Q: What does DFT-r2SCAN give for RbO_x-inserted amorphous SiO<sub>2</sub>/HfO<sub>2</sub> (remark: a learned potential made the glass)?
A: The ΔV<sub>T</sub> is -2.17 V, the extra thickness is 2.87 Å and the energy per cation relative to the crystalline oxide is -1.72 eV.

Q: What does r2SCAN+rVV10 give for P-6m2 NbN(10-10) on Fm-3m CaS(100)?
A: The minimum interfacial distance is 2.99 Å and the interfacial dipole shift is 0.538 eV.

Task: estimate the DD-RSH-CAM with spin-orbit coupling result for WTe3O12 (R-3).
Answer: calculated difference between the lowest direct and fundamental band gaps (E<sub>dir</sub> − E<sub>g</sub>) in DD-RSH-CAM 0.03 eV

Task: estimate the r2SCAN+rVV10 result for Fm-3m KI (100)/P4/mmm K<sub>2</sub>PdCl<sub>4</sub> (001).
Answer: work of separation 0.184 J/m², minimum interfacial distance 3.23 Å and interfacial dipole shift 2.47 eV

Q: What does r2SCAN+rVV10 give for Pm-3m NbRh3(110) on P63/mmc InSe(0001)?
A: The minimum interfacial distance is 2.46 Å and the interfacial dipole shift is -0.956 eV.

Task: estimate the r2SCAN+rVV10 result for I-4 ZnAl<sub>2</sub>Se<sub>4</sub> (100)/F-43m AlP (100).
Answer: work of separation 1.82 J/m², minimum interfacial distance 2.25 Å and interfacial dipole shift 0.588 eV

Task: estimate the r2SCAN+rVV10 result for a TaS<sub>2</sub> contact to 1L-WSi<sub>2</sub>N<sub>4</sub>.
Answer: ideal work of separation (unrelaxed) 0.335 J/m², height of the monolayer above the substrate surface 3.31 Å, work function Φ of the contact 6.12 eV and E<sub>vac</sub>(with sheet) − E<sub>vac</sub>(without sheet) -0.916 eV

Q: What does r2SCAN+rVV10 give for F-43m ZnTe (111)B/P6<sub>3</sub>/mmc MnTe (0001)?
A: The work of separation is 0.310 J/m², the minimum interfacial distance is 2.66 Å and the interfacial dipole shift is 0.756 eV.

Q: What does HSE06 with spin–orbit coupling give for the interface of Ge with ZnSe, pseudomorphic on Ge(110) (remark: this method failed a lab check: barrier for electrons)?
A: The barrier height for electrons going from Ge to ZnSe is 0.0484 eV.
Experiment gives the interface of Ge with ZnSe a conduction band offset of 0.51 eV (ZnSe's edge is the higher, average of several measurements, amorphous and crystalline Ge, photoemission).

Task: estimate the r2SCAN+rVV10 with HSE06 band edges result for P6/mmm NdGa<sub>2</sub> (0001) on a F-43m AlSb (111)B substrate, fit 3 (remark: this method failed a lab check: a barrier's change between two metals on one substrate; 4f levels left out).
Answer: n-type barrier height 1.28 eV and p-type barrier height 0.273 eV

Q: What does DFT-r2SCAN give for the (0001) surface of Ta8Ni7B6 (P-6) (no spin)?
A: The specific surface energy is 2.06 J/m².

Q: What does DFT-r2SCAN give for Hf<sub>2</sub>SiB (#109)?
A: The ρ is 11.09 g cm⁻³, the signed distance to the hull of all other phases (positive above) is 169 meV/atom, the cohesive energy (E<sub>coh</sub>) is 6.66 eV/atom and the density of states at the Fermi energy is 0.32 per eV per atom.

Task: estimate the r2SCAN+rVV10 result for Fm-3m VH<sub>2</sub> (111)/Pm-3m YAg (111).
Answer: work of separation 1.82 J/m², minimum interfacial distance 2.33 Å and CPD 1.15 eV

Task: estimate the DFT-r2SCAN result for the InP (110)/Nb interface.
Answer: interfacial energy γ -0.686 J/m²

Q: What does r2SCAN+rVV10 give for P-3m1 Ta<sub>2</sub>C (0001)/P6<sub>3</sub>mc AlN (0001)A, fit 2 (remark: this method failed a lab check: work of separation)?
A: The work of separation is 4.64 J/m².

Task: estimate the HSE06 with r2SCAN's spin-orbit shift result for a HfS<sub>2</sub>/MoTeS heterobilayer.
Answer: calculated bandgap of MoTeS 1.49 eV and calculated bandgap of HfS<sub>2</sub> 2.01 eV

Q: What does r2SCAN+rVV10 give for Pm-3m KMgF<sub>3</sub> (100)/I4/mmm BaO<sub>2</sub> (001), fit 2?
A: The work of separation is 0.458 J/m², the minimum interfacial distance is 2.47 Å and the interfacial dipole shift is 0.430 eV.

Task: estimate the r2SCAN+rVV10 result for Cmcm CaAg (010)/F-43m BP (110) (remark: this method failed a lab check: work of separation).
Answer: work of separation 1.70 J/m²

Q: What does DFT-r2SCAN give for MgHf<sub>2</sub>Os (#225)?
A: The compression modulus is 152 GPa.

Q: What does r2SCAN+rVV10 with HSE06 band edges give for P-6m2 WN (0001) on a C2/c GdNbO<sub>4</sub> (110) substrate (remark: this method failed a lab check: a barrier's change between two metals on one substrate; 4f levels left out)?
A: The n-type barrier height is 1.10 eV and the p-type barrier height is 4.08 eV.

Task: estimate the DFT-r2SCAN result for A15 Cr.
Answer: ρ 7.54 g cm⁻³, signed distance to the hull of all other phases (positive above) 355 meV/atom, cohesive energy (E<sub>coh</sub>) 3.13 eV/atom and density of states at the Fermi energy 0.46 per eV per atom
When it is measured, the density is 7.152 g/cm³ (Cr3Si type). When Cr (Im-3m) is measured, the cohesive energy is 396.6 kJ/mol (298 K).

Task: estimate the r2SCAN+rVV10 with HSE06 band edges result for P3121 Te(10-10) on R3c LiNbO3(11-20).
Answer: barrier height for holes going from Te to LiNbO<sub>3</sub> 3.89 eV and barrier height for electrons going from LiNbO<sub>3</sub> to Te -0.737 eV

Q: What does r2SCAN+rVV10 give for I-42d CdGeAs<sub>2</sub> (110)/I-42d ZnSnAs<sub>2</sub> (110)?
A: The work of separation is 1.47 J/m², the minimum interfacial distance is 2.46 Å and the interfacial dipole shift is -0.0316 eV.

Task: estimate the r2SCAN+rVV10 result for Hg<sub>4</sub>InGa<sub>7</sub>O<sub>16</sub> (#166).
Answer: V/N 11.9 Å^3/atom

Task: estimate the r2SCAN+rVV10 result for P63/mmc WB2(10-12) on Fm-3m PbS(100) (remark: this method failed a lab check: work of separation).
Answer: work of separation 1.53 J/m²

Q: What does r2SCAN+rVV10 give for ZrCuSn (#186)?
A: The modulus of rigidity (G) is 70 GPa and the Young modulus is 174 GPa.

Task: estimate the r2SCAN+rVV10 result for Fm-3m Li<sub>3</sub>Sb (111)/Pnma Ca<sub>2</sub>Ge (001).
Answer: work of separation 1.13 J/m², minimum interfacial distance 2.59 Å and interfacial dipole shift 0.0747 eV

Task: estimate the r2SCAN+rVV10 result for Fm-3m Ni (110)/P6<sub>3</sub>/mmc MoTe<sub>2</sub> (0001).
Answer: minimum interfacial distance 2.38 Å and interfacial dipole shift -0.0313 eV

Task: estimate the r2SCAN+rVV10 result for R-3m Bi (0001)/F-43m ZnS (110), fit 2 (remark: this method failed a lab check: work of separation).
Answer: work of separation 0.331 J/m²

Task: estimate the r2SCAN+rVV10 with HSE06 band edges result for the P-3m1 CaI<sub>2</sub> (0001)/P6<sub>3</sub>mc CdSe (0001)A heterointerface.
Answer: barrier height for holes going from CaI<sub>2</sub> to CdSe -1.50 eV and barrier height for electrons going from CdSe to CaI<sub>2</sub> 1.33 eV

Q: What does r2SCAN+rVV10 give for Imma BaAg2(011) on Fm-3m PtIn2(110)?
A: The work of separation is 1.43 J/m², the minimum interfacial distance is 2.84 Å and the CPD is -2.18 eV.

Q: What does r2SCAN+rVV10 with HSE06 band edges give for P2<sub>1</sub>3 RhSi (100) on a P4<sub>2</sub>/mnm ZnF<sub>2</sub> (100) substrate (remark: this method failed a lab check: a barrier's change between two metals on one substrate)?
A: The n-type barrier height is 1.61 eV and the p-type barrier height is 4.54 eV.